Calculated properties

## SnCd2GeAs4 in I-42m, #121, shear strain of +3% between the [110] and [001] directions
DFT-r2SCAN results
calculated energy band gap: 0.0 eV

## AgCu3 in I4/mmm, #139
DFT-PBEsol results
ΔHf: 0.1 eV/atom

## AlCuSiO4 in I-4, #82
DFT-r2SCAN results
lowest optical phonon frequency at Γ (imaginary shown as negative): 42.54 1/cm

## Ge3Pb6C in R3m
PET-OMAD-S (machine-learned potential) results
modulus of rigidity (Hill average): 8.66 GPa
VRH-averaged elastic modulus E: 24.20 GPa
second-order elastic constant C11: 50.33 GPa
second-order elastic constant C12: 30.95 GPa
second-order elastic constant C13: 33.62 GPa
second-order elastic constant C33: 58.55 GPa